4H-SiC (P63mc), Ti on Si's site next to interstitial O, 4H polytype, charge +1, spin 1/2, on the quasi-cubic site of Si, about Cs symmetry, nucleus: C with 1 O at 1.37 Å, 2 Si at 1.84 Å and 1 Ti at 2.35 Å, with the most spin / r2SCAN on HSE06 geometries (remark: in a test radical the isotropic part was over 25% off the all-electron value) / isotropic ¹³C hyperfine coupling a 108 MHz / axial ¹³C hyperfine coupling b (A∥ = a + 2b) 55.9 MHz